[HSE06 hybrid DFT] GaNbHf2 (space group No. 63): mean density of states in a window of roughly ±0.2 eV centred on E_F = 0.599 states/eV per atom